Relaxed structures from a DFT study of these cases:
- C on Si's site with added H near the interface of Si3N4 on Si(001)
- C on Si's site near the interface of Si3N4 on Si(001)

They can include metastable forms and reference structures, such as a clean host or a free molecule. Learned potentials proposed many of the starting structures, and made any amorphous part.

A periodic cell (CH19N72Si162, net moment 1 μB), relaxed in r2SCAN:
254
Lattice="11.5491 0 0 0 11.5491 0 0.5542 0.4135 28.1478" pbc="T T T"
N 6.869 3.53 0.025
Si 6.566 8.949 0.041
N 11.406 5.028 0.094
N 6.559 10.638 0.117
H 0.117 5.99 0.276
N 4.047 3.933 0.462
N 4.165 0.226 0.572
Si 9.719 0.455 0.797
Si 9.925 4.561 0.978
Si 9.722 8.467 0.969
Si 2.489 3.457 1.143
Si 5.651 3.799 1.212
Si 2.557 11.518 1.236
Si 2.833 7.722 1.331
Si 5.656 11.415 1.411
Si 5.228 7.832 1.553
Si 9.977 2.368 2.216
Si 2.143 5.659 2.344
Si 9.781 6.39 2.38
Si 5.903 5.806 2.516
Si 9.645 10.202 2.487
Si 6.006 1.918 2.578
Si 2.183 9.636 2.577
Si 2.281 1.803 2.705
Si 5.738 9.679 2.934
Si 8.052 2.16 3.73
Si 0.204 6.051 3.698
Si 0.215 2.147 3.787
Si 7.893 6.05 3.787
Si 0.119 9.881 3.766
Si 3.983 5.768 3.893
Si 7.847 9.843 3.966
Si 4.161 1.927 4.057
Si 3.86 9.732 4.224
Si 0.207 4.106 5.112
Si 7.955 4.076 5.129
Si 0.202 7.921 5.135
Si 0.189 0.222 5.194
Si 7.918 0.268 5.236
Si 4.069 3.924 5.306
Si 3.974 7.697 5.325
Si 7.887 7.884 5.267
Si 4.027 0.12 5.497
Si 9.861 4.056 6.526
Si 9.841 0.178 6.607
Si 2.086 4.027 6.569
Si 6.042 4.028 6.568
Si 2.046 7.843 6.621
Si 5.953 7.835 6.613
Si 9.868 7.852 6.564
Si 2.035 0.201 6.694
Si 6.035 0.184 6.691
Si 9.855 2.148 7.928
Si 6.004 2.144 7.988
Si 2.067 2.151 7.996
Si 2.083 5.927 7.968
Si 5.994 5.925 7.972
Si 9.872 5.941 7.954
Si 2.097 9.766 7.98
Si 6 9.756 7.984
Si 9.875 9.766 7.956
Si 7.946 2.145 9.312
Si 4.036 2.151 9.306
Si 4.03 5.948 9.301
Si 7.933 5.955 9.302
Si 7.943 9.708 9.308
Si 4.04 9.777 9.316
Si 11.727 2.149 9.377
Si 0.218 5.908 9.382
Si 0.225 9.772 9.394
Si 7.984 11.696 10.548
Si 4.041 0.187 10.613
Si 0.266 0.209 10.701
Si 4.018 4.059 10.7
Si 7.943 4.073 10.696
Si 4.027 7.846 10.703
Si 7.893 7.815 10.742
Si 0.247 4.028 10.81
Si 11.749 7.822 10.755
Si 6.037 11.689 11.827
Si 5.966 4.115 11.998
Si 9.85 11.67 11.97
Si 2.206 0.283 12.093
Si 9.839 4.07 12.105
Si 2.131 7.844 12.126
Si 5.928 7.825 12.103
Si 9.812 7.783 12.111
Si 2.199 4.022 12.215
Si 6.21 2.081 13.039
Si 9.893 2.055 13.269
Si 2.085 9.862 13.344
Si 5.976 9.869 13.284
Si 9.806 9.757 13.355
Si 2.135 5.948 13.598
Si 5.885 5.904 13.556
Si 9.806 5.921 13.601
Si 2.339 2.128 13.665
Si 7.94 2.015 14.524
H 4.642 2.282 14.53
Si 11.78 2.02 14.63
Si 4.041 10.104 14.586
Si 7.866 9.739 14.673
Si 11.708 9.785 14.72
Si 7.805 5.851 14.921
Si 11.759 5.929 14.996
C 3.692 2.181 15.108
Si 4.003 5.891 15.082
Si 7.82 11.72 15.915
Si 4.093 8.236 15.951
Si 11.594 11.72 16.042
Si 3.892 0.495 16.061
Si 7.829 3.743 16.065
Si 11.673 3.797 16.11
Si 7.751 7.874 16.149
Si 11.824 7.984 16.25
Si 3.854 3.598 16.487
H 9.595 9.794 17.131
Si 9.636 0.682 17.299
Si 9.752 3.156 17.282
Si 9.722 8.306 17.307
Si 5.948 11.759 17.325
Si 5.861 8.545 17.438
Si 2.341 8.685 17.394
Si 1.94 11.796 17.408
Si 6.118 3.191 17.615
Si 1.747 3.293 17.748
N 5.957 10.176 18.101
N 2.104 10.255 18.257
N 6.26 1.545 18.445
N 1.561 1.632 18.499
N 2.751 7.437 18.543
N 5.627 7.415 18.741
N 9.774 4.002 18.868
N 6.61 4.32 18.913
N 1.308 4.528 18.944
H 6.397 6.765 18.871
H 11.563 7.188 18.904
H 6.643 10.171 18.865
N 3.993 5.099 19.416
Si 4.16 6.834 19.398
N 11.114 9.899 19.438
Si 9.9 11.159 19.413
Si 1.337 7.337 19.539
Si 9.805 8.717 19.611
Si 8.191 4.068 19.655
Si 11.301 4.248 19.758
Si 1.23 10.154 19.79
Si 0.74 1.362 20.069
N 8.725 10.073 20.12
Si 6.397 1.681 20.203
Si 5.34 4.291 20.165
N 10.631 0.86 20.265
Si 2.45 4.897 20.258
H 10.011 1.638 20.463
N 1.621 8.737 20.547
N 7.799 2.624 20.605
N 5.079 2.694 20.682
N 0.474 2.926 20.659
N 1.729 6.337 20.817
N 1.569 11.535 20.815
H 3.992 10.255 20.868
N 9.281 7.761 20.981
H 6.109 8.656 21.045
N 8.368 5.052 21.071
N 4.145 7.167 21.177
N 10.931 5.072 21.266
N 5.981 0.558 21.496
Si 2.57 7.727 21.526
N 5.762 5.089 21.645
H 6.506 5.773 21.584
Si 8.334 9.214 21.597
Si 9.575 6.151 21.672
N 6.607 9.215 21.737
N 3.075 4.374 21.805
N 3.977 10.395 21.88
Si 11.232 3.495 22.046
Si 8.279 3.592 21.983
Si 4.873 1.792 22.146
Si 4.274 5.699 22.204
Si 2.641 11.472 22.229
Si 5.69 10.571 22.288
N 3.159 1.573 22.361
N 9.766 2.781 22.371
H 11.591 8.765 22.483
Si 2.494 3.107 22.83
H 11.024 11.564 22.798
N 11.304 7.972 23.046
N 2.408 8.078 23.114
N 0.809 3.044 23.215
N 8.959 9.539 23.226
N 9.278 6.418 23.408
N 7.978 3.812 23.7
N 8.217 0.942 23.849
N 5.435 2.03 23.805
Si 9.813 8.084 23.824
N 2.094 10.836 23.808
N 10.889 11.521 23.808
Si 9.093 2.417 23.895
N 4.214 5.943 23.909
Si 1.1 7.429 23.93
N 6.046 10.822 23.998
N 1.352 5.786 24.091
H 4.437 7.923 24.235
Si 9.225 11.08 24.171
Si 2.667 9.245 24.316
Si 6.583 0.881 24.436
N 3.075 3.526 24.369
H 0.59 5.273 24.526
Si 8.383 5.328 24.471
Si 2.821 5.2 24.742
N 4.301 8.821 24.69
Si 11.977 2.741 24.838
Si 0.796 11.537 24.773
N 7.036 6.303 24.88
Si 5.49 5.639 25.012
N 10.268 2.514 25.063
Si 4.462 2.793 25.06
N 1.405 8.429 25.326
Si 5.556 9.769 25.284
N 1.289 1.484 25.532
N 10.096 8.394 25.549
N 5.237 4.136 25.783
N 8.809 10.835 25.849
N 11.942 4.078 25.906
N 9.111 4.891 26.002
N 11.888 10.711 26.147
N 6.579 1.008 26.182
Si 10.298 3.724 26.243
N 3.925 1.728 26.309
N 6.984 8.838 26.281
Si 11.664 9.032 26.261
Si 6.765 7.075 26.44
Si 8.821 9.223 26.351
N 2.813 5.331 26.484
N 4.75 10.579 26.52
N 5.189 6.516 26.566
Si 2.307 1.713 26.937
Si 5.04 0.634 26.997
H 4.039 10.038 26.995
Si 8.005 11.937 27.025
Si 4.443 5.058 27.067
Si 1.416 4.57 27.16
H 10.237 3.256 27.625
Si 8.587 5.087 27.675
N 7.788 6.583 27.685
Si 12.004 11.071 27.825
N 9.041 1.321 27.898
N 2.062 3.178 27.939
H 3.007 8.321 28.047
N 11.609 9.242 28.028
N 2.044 11.879 27.994
H 7.764 2.976 28.119
H 8.382 7.313 28.069
N 8.848 9 28.062

A periodic cell (CH19N72Si162, charge +1), relaxed in r2SCAN:
254
Lattice="11.5491 0 0 0 11.5491 0 0.5542 0.4135 28.1478" pbc="T T T"
N 6.865 3.529 0.028
Si 6.562 8.948 0.038
N 11.406 5.026 0.098
N 6.557 10.636 0.121
H 0.105 5.995 0.264
N 4.041 3.934 0.465
N 4.16 0.22 0.575
Si 9.717 0.455 0.795
Si 9.922 4.56 0.976
Si 9.718 8.467 0.967
Si 2.484 3.455 1.143
Si 5.645 3.798 1.212
Si 2.551 11.516 1.237
Si 2.824 7.719 1.332
Si 5.651 11.412 1.411
Si 5.22 7.831 1.55
Si 9.972 2.367 2.214
Si 2.135 5.659 2.348
Si 9.775 6.389 2.379
Si 5.896 5.806 2.514
Si 9.638 10.2 2.488
Si 6.001 1.915 2.576
Si 2.172 9.631 2.582
Si 2.274 1.802 2.706
Si 5.729 9.675 2.935
Si 8.046 2.159 3.726
Si 0.192 6.051 3.701
Si 0.208 2.145 3.786
Si 7.886 6.05 3.783
Si 0.105 9.875 3.771
Si 3.976 5.768 3.892
Si 7.839 9.841 3.965
Si 4.155 1.927 4.054
Si 3.852 9.73 4.224
Si 0.197 4.105 5.11
Si 7.947 4.075 5.123
Si 0.18 0.219 5.192
Si 7.911 0.267 5.231
Si 0.181 7.916 5.15
Si 4.06 3.922 5.303
Si 3.966 7.695 5.326
Si 7.876 7.881 5.266
Si 4.018 0.119 5.495
Si 9.849 4.055 6.524
Si 9.831 0.176 6.604
Si 2.076 4.028 6.564
Si 6.035 4.028 6.561
Si 2.034 7.843 6.619
Si 5.945 7.834 6.614
Si 9.839 7.849 6.585
Si 2.026 0.2 6.689
Si 6.028 0.182 6.686
Si 9.852 2.146 7.922
Si 5.994 2.144 7.978
Si 2.055 2.151 7.987
Si 2.068 5.927 7.962
Si 5.979 5.92 7.97
Si 9.851 5.924 7.972
Si 2.085 9.767 7.976
Si 5.988 9.757 7.982
Si 9.858 9.777 7.971
Si 7.937 2.139 9.299
Si 4.026 2.152 9.292
Si 7.9 5.945 9.32
Si 4.015 5.956 9.293
Si 7.918 9.707 9.325
Si 4.029 9.773 9.311
Si 11.719 2.149 9.375
Si 0.208 5.91 9.381
Si 0.217 9.769 9.393
Si 4.019 0.191 10.595
Si 7.99 0.163 10.561
Si 0.266 0.208 10.693
Si 7.944 4.036 10.716
Si 3.992 4.061 10.68
Si 4.016 7.847 10.702
Si 0.246 4.028 10.804
Si 7.885 7.81 10.755
Si 11.744 7.82 10.754
Si 5.999 11.673 11.832
Si 5.914 4.149 12.01
Si 9.857 11.663 11.975
Si 2.2 0.277 12.089
Si 9.845 4.076 12.113
Si 2.125 7.843 12.126
Si 5.916 7.829 12.101
Si 9.812 7.782 12.112
Si 2.191 4.031 12.213
Si 6.345 2.101 12.935
Si 9.928 2.055 13.256
Si 2.085 9.86 13.342
Si 5.979 9.859 13.304
Si 9.812 9.752 13.359
Si 2.359 2.128 13.644
Si 5.886 5.929 13.579
Si 9.813 5.927 13.606
Si 2.136 5.953 13.6
Si 7.965 2.019 14.541
H 4.702 2.307 14.509
Si 11.804 2.021 14.641
Si 4.037 10.095 14.589
Si 7.876 9.733 14.677
Si 11.714 9.785 14.723
Si 7.815 5.859 14.925
Si 11.765 5.933 15.001
C 3.75 2.178 15.067
Si 3.999 5.894 15.091
Si 7.828 11.71 15.917
Si 4.099 8.233 15.958
Si 11.601 11.719 16.045
Si 3.912 0.494 16.051
Si 7.837 3.758 16.071
Si 11.683 3.803 16.113
Si 7.759 7.876 16.158
Si 11.831 7.988 16.254
Si 3.878 3.598 16.479
H 9.599 9.796 17.123
Si 9.644 0.687 17.3
Si 9.763 3.16 17.283
Si 9.732 8.31 17.314
Si 5.957 11.761 17.329
Si 5.867 8.544 17.444
Si 2.348 8.689 17.398
Si 1.95 11.801 17.407
Si 6.128 3.19 17.622
Si 1.757 3.292 17.749
N 5.97 10.178 18.096
N 2.115 10.261 18.252
N 6.267 1.547 18.442
N 1.573 1.635 18.495
N 2.757 7.435 18.538
N 5.63 7.418 18.741
N 9.781 4.003 18.864
N 6.617 4.32 18.911
N 1.317 4.526 18.939
H 6.414 6.795 18.91
H 11.57 7.186 18.897
H 6.637 10.173 18.876
N 3.998 5.096 19.41
Si 4.164 6.832 19.4
N 11.12 9.902 19.43
Si 9.904 11.159 19.417
Si 1.342 7.336 19.537
Si 9.81 8.72 19.617
Si 8.197 4.068 19.657
Si 11.309 4.25 19.758
Si 1.236 10.156 19.789
Si 0.749 1.365 20.07
N 8.732 10.076 20.122
Si 6.404 1.681 20.209
Si 5.345 4.291 20.167
N 10.638 0.868 20.251
Si 2.457 4.894 20.258
H 10.018 1.642 20.466
N 1.627 8.737 20.54
N 7.806 2.624 20.602
N 5.085 2.693 20.68
N 0.483 2.929 20.657
N 1.734 6.335 20.812
N 1.574 11.536 20.812
H 3.996 10.261 20.866
N 9.282 7.761 20.979
N 8.373 5.052 21.07
H 6.104 8.644 21.061
N 4.148 7.166 21.175
N 10.935 5.072 21.263
N 5.984 0.557 21.496
Si 2.573 7.728 21.526
N 5.766 5.091 21.642
H 6.512 5.773 21.586
Si 8.335 9.214 21.601
Si 9.58 6.152 21.674
N 6.609 9.216 21.736
N 3.082 4.372 21.803
N 3.979 10.395 21.879
Si 11.236 3.494 22.047
Si 8.284 3.592 21.985
Si 4.875 1.792 22.148
Si 4.278 5.698 22.207
Si 2.645 11.472 22.233
Si 5.691 10.57 22.291
N 3.161 1.574 22.359
N 9.77 2.779 22.369
H 11.591 8.774 22.496
Si 2.497 3.106 22.831
H 11.025 11.561 22.8
N 11.303 7.97 23.043
N 2.408 8.078 23.111
N 0.812 3.042 23.214
N 8.96 9.538 23.227
N 9.28 6.417 23.408
N 7.981 3.811 23.698
N 5.435 2.03 23.806
Si 9.814 8.082 23.826
N 2.095 10.836 23.807
N 10.89 11.52 23.81
N 8.218 0.942 23.851
Si 9.095 2.415 23.895
N 4.216 5.942 23.91
Si 1.1 7.427 23.929
N 6.046 10.822 24
N 1.353 5.784 24.087
H 4.436 7.921 24.236
Si 9.225 11.08 24.174
Si 2.666 9.244 24.317
Si 6.584 0.88 24.439
N 3.077 3.525 24.369
H 0.592 5.272 24.523
Si 8.383 5.327 24.472
Si 2.821 5.199 24.743
N 4.3 8.82 24.689
Si 11.979 2.741 24.839
Si 0.796 11.537 24.774
N 7.037 6.303 24.881
Si 5.491 5.638 25.015
N 10.27 2.514 25.062
Si 4.463 2.792 25.063
N 1.404 8.428 25.324
Si 5.555 9.768 25.285
N 1.289 1.483 25.533
N 10.096 8.393 25.551
N 5.237 4.135 25.786
N 11.942 4.08 25.905
N 8.809 10.835 25.852
N 9.11 4.889 26.004
N 11.889 10.709 26.147
N 6.577 1.006 26.184
Si 10.298 3.724 26.243
N 3.924 1.728 26.312
N 6.982 8.838 26.284
Si 11.663 9.03 26.26
Si 6.765 7.074 26.441
Si 8.821 9.223 26.352
N 2.812 5.332 26.484
N 4.749 10.576 26.523
N 5.189 6.516 26.568
Si 2.305 1.713 26.938
Si 5.037 0.632 26.998
H 4.032 10.037 26.991
Si 8.003 11.936 27.027
Si 4.441 5.058 27.067
Si 1.415 4.571 27.159
H 10.24 3.257 27.626
Si 8.583 5.086 27.675
N 7.785 6.582 27.69
Si 12.001 11.069 27.824
N 9.036 1.322 27.902
N 2.058 3.178 27.941
N 11.607 9.241 28.03
N 2.039 11.879 27.997
H 7.758 2.975 28.119
H 8.382 7.312 28.07
H 2.994 8.316 28.051
N 8.845 8.999 28.063

A periodic cell (CH19N72Si162, charge +1), relaxed in r2SCAN:
254
Lattice="11.5491 0 0 0 11.5491 0 0.5542 0.4135 28.1478" pbc="T T T"
N 6.864 3.531 0.031
Si 6.564 8.947 0.04
N 11.406 5.027 0.093
N 6.558 10.635 0.122
H 0.108 5.993 0.265
N 4.039 3.941 0.466
N 4.159 0.217 0.574
Si 9.717 0.455 0.798
Si 9.924 4.559 0.977
Si 9.72 8.466 0.969
Si 2.482 3.461 1.145
Si 5.643 3.802 1.216
Si 2.55 11.517 1.239
Si 2.819 7.723 1.337
Si 5.65 11.412 1.413
Si 5.216 7.834 1.552
Si 9.969 2.369 2.216
Si 2.127 5.665 2.357
Si 9.772 6.389 2.381
Si 5.89 5.81 2.52
Si 9.635 10.201 2.489
Si 5.995 1.918 2.578
Si 2.165 9.635 2.586
Si 2.269 1.806 2.706
Si 5.724 9.676 2.938
Si 8.04 2.163 3.728
Si 0.182 6.059 3.716
Si 0.202 2.149 3.789
Si 7.881 6.054 3.788
Si 0.098 9.877 3.78
Si 3.97 5.775 3.899
Si 7.834 9.845 3.967
Si 4.148 1.931 4.056
Si 3.846 9.733 4.227
Si 0.183 4.107 5.119
Si 7.936 4.078 5.127
Si 0.169 0.225 5.196
Si 7.899 0.273 5.234
Si 0.16 7.925 5.171
Si 4.049 3.926 5.307
Si 3.952 7.702 5.336
Si 7.866 7.888 5.27
Si 4.008 0.124 5.497
Si 9.832 4.056 6.534
Si 9.818 0.185 6.609
Si 2.065 4.03 6.569
Si 6.023 4.029 6.566
Si 5.937 7.842 6.618
Si 2.021 7.85 6.633
Si 9.812 7.862 6.614
Si 2.016 0.207 6.691
Si 6.015 0.191 6.689
Si 9.824 2.148 7.934
Si 5.977 2.149 7.99
Si 2.043 2.155 7.994
Si 2.052 5.927 7.969
Si 5.972 5.926 7.967
Si 9.82 5.923 7.986
Si 2.067 9.78 7.986
Si 5.974 9.767 7.987
Si 9.816 9.803 7.996
Si 7.913 2.135 9.32
Si 4.008 2.153 9.307
Si 7.873 5.919 9.347
Si 4.011 5.954 9.285
Si 4.019 9.794 9.313
Si 11.7 2.15 9.37
Si 0.187 5.905 9.385
Si 0.19 9.78 9.395
Si 7.875 9.786 9.37
Si 4.013 0.194 10.621
Si 7.856 0.224 10.676
Si 11.751 0.215 10.695
Si 3.992 4.075 10.687
Si 7.906 7.833 10.715
Si 11.735 7.823 10.747
Si 4.002 7.85 10.679
Si 7.883 4.014 10.75
Si 11.758 4.022 10.806
Si 2.155 0.267 12.049
Si 5.888 0.294 12.017
Si 5.932 7.907 12.03
Si 9.799 11.688 11.985
Si 5.88 3.968 12.073
Si 9.811 4.056 12.115
Si 9.809 7.797 12.111
Si 2.12 7.852 12.117
Si 2.174 4.014 12.186
Si 9.804 2.057 13.297
Si 6.208 5.934 13.298
Si 2.067 9.865 13.331
Si 5.972 9.892 13.292
Si 9.796 9.768 13.356
Si 2.396 2.103 13.585
Si 5.615 2.127 13.566
Si 2.092 5.942 13.571
Si 9.834 5.927 13.587
H 5.037 5.716 14.41
Si 7.777 2.018 14.537
Si 11.796 2.022 14.61
Si 4.031 10.061 14.564
Si 7.864 9.751 14.675
Si 11.702 9.787 14.714
C 4 2.129 14.822
Si 7.878 5.855 14.948
Si 11.757 5.933 15.011
Si 3.728 5.886 15.3
Si 7.852 11.722 15.932
Si 3.988 0.499 15.975
Si 4.086 8.247 15.98
Si 11.623 11.727 16.027
Si 7.871 3.734 16.076
Si 11.703 3.791 16.1
Si 7.759 7.891 16.147
Si 11.824 7.997 16.252
Si 3.959 3.482 16.388
H 9.595 9.798 17.124
Si 9.676 0.683 17.297
Si 9.793 3.152 17.284
Si 9.729 8.312 17.316
Si 5.989 11.742 17.329
Si 1.983 0.262 17.371
Si 2.341 8.694 17.401
Si 5.875 8.533 17.451
Si 6.177 3.183 17.622
Si 1.78 3.261 17.719
N 5.955 10.164 18.111
N 2.139 10.273 18.232
N 6.282 1.54 18.441
N 1.597 1.625 18.479
N 2.763 7.422 18.522
N 5.64 7.396 18.735
N 9.803 3.999 18.861
N 6.634 4.317 18.913
N 1.348 4.504 18.915
H 6.412 6.751 18.875
H 11.578 7.172 18.887
H 6.61 10.154 18.902
N 4.014 5.083 19.398
Si 4.171 6.82 19.395
N 11.141 9.896 19.416
Si 9.928 11.157 19.412
Si 1.35 7.325 19.525
Si 9.827 8.719 19.618
Si 8.218 4.064 19.655
Si 11.334 4.243 19.747
Si 1.258 10.157 19.775
Si 0.773 1.36 20.061
N 8.756 10.078 20.125
N 10.664 0.863 20.249
Si 6.42 1.676 20.209
Si 5.36 4.286 20.166
Si 2.473 4.879 20.247
H 10.043 1.636 20.466
N 1.646 8.73 20.519
N 7.824 2.619 20.598
N 0.507 2.925 20.649
N 5.102 2.689 20.68
N 1.747 6.323 20.797
N 1.599 11.532 20.801
H 4.012 10.26 20.863
N 9.298 7.757 20.975
N 8.391 5.048 21.066
H 6.117 8.635 21.062
N 4.155 7.158 21.166
N 10.953 5.066 21.253
N 5.999 0.553 21.495
Si 2.58 7.72 21.516
N 5.779 5.09 21.639
H 6.525 5.773 21.583
Si 8.351 9.212 21.6
Si 9.597 6.147 21.671
N 6.625 9.214 21.729
N 3.096 4.367 21.796
N 3.994 10.391 21.876
Si 11.252 3.489 22.038
Si 8.3 3.588 21.981
Si 4.889 1.788 22.148
Si 4.289 5.693 22.203
Si 2.66 11.468 22.23
Si 5.705 10.566 22.29
N 3.175 1.571 22.354
N 9.786 2.775 22.364
H 11.597 8.784 22.511
Si 2.51 3.102 22.828
H 11.032 11.559 22.798
N 11.31 7.967 23.039
N 2.412 8.077 23.101
N 0.825 3.037 23.208
N 8.97 9.534 23.226
N 9.293 6.411 23.406
N 7.994 3.806 23.692
N 8.227 0.939 23.848
N 5.446 2.027 23.806
Si 9.822 8.078 23.828
N 2.103 10.834 23.801
N 10.898 11.516 23.808
Si 9.108 2.41 23.891
N 4.225 5.939 23.905
Si 1.108 7.424 23.924
N 6.057 10.818 23.998
N 1.362 5.781 24.078
H 4.444 7.917 24.232
Si 9.234 11.076 24.175
Si 2.674 9.241 24.31
Si 6.593 0.877 24.439
N 3.087 3.524 24.365
H 0.601 5.27 24.517
Si 8.392 5.322 24.47
Si 2.829 5.197 24.739
N 4.308 8.818 24.681
Si 11.989 2.74 24.834
Si 0.806 11.536 24.773
N 7.045 6.299 24.877
Si 5.499 5.636 25.013
N 10.28 2.511 25.059
Si 4.471 2.79 25.063
N 1.41 8.427 25.318
Si 5.562 9.765 25.284
N 1.298 1.483 25.529
N 10.102 8.391 25.55
N 5.242 4.134 25.786
N 11.949 4.081 25.897
N 8.816 10.833 25.852
N 9.113 4.881 26.004
N 11.899 10.707 26.145
N 6.581 1.003 26.183
Si 10.306 3.72 26.241
N 3.93 1.727 26.311
N 6.987 8.837 26.28
Si 11.671 9.029 26.259
Si 6.772 7.072 26.438
Si 8.825 9.221 26.352
N 2.816 5.333 26.479
N 4.751 10.574 26.517
N 5.195 6.516 26.562
Si 2.311 1.714 26.938
Si 5.04 0.628 26.998
H 4.038 10.033 26.99
Si 8.006 11.934 27.029
Si 4.444 5.059 27.066
Si 1.418 4.573 27.156
H 10.257 3.252 27.624
Si 8.586 5.082 27.675
N 7.791 6.58 27.686
Si 12.003 11.07 27.824
N 9.039 1.323 27.901
N 2.061 3.18 27.937
N 11.608 9.241 28.028
N 2.041 11.881 27.996
H 7.755 2.976 28.125
H 8.386 7.31 28.069
H 2.989 8.319 28.055
N 8.847 8.998 28.063
